{"formula": "monoclinic C₈H₆Cl₂HgN₄", "sg": "P2/c, #13", "xc": "r²SCAN+rVV10 shifted to the HSE06 gap", "refractive index along the b axis at 589 nm": 1.77, "refractive index at 42° from [001] at a wavelength of 589 nm": 1.95, "principal refractive index at 589 nm (42° from a)": 2.10}
{"formula": "trigonal EuNiAtO₆", "sg": "P312, #149", "xc": "HSE06 hybrid DFT", "maximum absolute local magnetic moment on Eu (atomic-sphere integration) [μ_B]": 5.92, "maximum absolute local magnetic moment on Ni (atomic-sphere integration) [μ_B]": 1.71}
{"formula": "monoclinic CaLaFeVO₆", "sg": "Pc, #7", "xc": "r²SCAN+U", "D_calc [g/cm³]": 5.49}
{"formula": "tetragonal FeRhAl₂", "sg": "I4/mmm, #139", "xc": "r2SCAN meta-GGA", "average volume per atom [Å³ per atom]": 13.0}
{"formula": "monoclinic Yb₄Mn₂Sn₅", "sg": "C2/m, #12", "xc": "r2SCAN meta-GGA", "E_form [eV atom⁻¹]": -0.59}
{"formula": "orthorhombic MgNiZn", "sg": "Imma, #74", "xc": "r2SCAN meta-GGA", "modulus of rigidity (G) [GPa]": 55.7, "E-modulus [GPa]": 142, "negative ratio of transverse to axial strain": 0.28, "D_calc [g/cm³]": 5.81, "K [GPa]": 107, "universal elastic anisotropy (A_U)": 0.23}
{"formula": "orthorhombic Tl₂U₂S₅", "sg": "Cmce, #64", "xc": "r²SCAN+rVV10", "m_h* (∥ b) [m_e]": 4.5, "hole effective mass along the c axis [m_e]": 4.8, "hole effective mass along the a axis [m_e]": 9.0}
{"formula": "Tl3Bi3US8", "sg": "R-3m", "xc": "r²SCAN+rVV10 shifted to the HSE06 gap", "calculated onset energy in excess of the band gap E_g [eV]": 0.78, "energy at which direct absorption first reaches 10 per micrometre [eV]": 2.82, "direct absorption coefficient at 589 nm [per μm]": 2.0, "ideal PCE at 0.5 μm absorber thickness (direct transitions only) [%]": 17.1}
{"formula": "orthorhombic ZrRhZn", "sg": "Cmcm, #63", "xc": "r2SCAN meta-GGA", "average Bader volume of Zr [Å³]": 14.2, "average Bader volume of Rh [Å³]": 21.9, "average Bader volume of Zn [Å³]": 14.3}
{"formula": "rhombohedral Rb₃LuCl₆", "sg": "R3̄, #148", "xc": "r²SCAN+rVV10", "shortest Lu–Cl distance [angstrom]": 2.58, "shortest Rb–Cl distance [angstrom]": 3.16}
{"formula": "monoclinic NaNpO(PO₄)", "sg": "C2/c, #15", "xc": "r²SCAN+U", "magnetization [T]": 0.30}
{"formula": "monoclinic Y₅HfN₆", "sg": "C2/m, #12", "xc": "r2SCAN meta-GGA", "bare intraband plasma frequency ħω_p [eV]": 3.91, "smallest eigenvalue of the unscreened plasma frequency tensor [eV]": 3.71, "lowest plasmon energy [eV]": 1.54, "spectral width of the transmission window above the plasmon [eV]": 0.85, "solar absorptance α_s (opaque) [%]": 60, "daylight transmittance of a 10 nm film [%]": 87}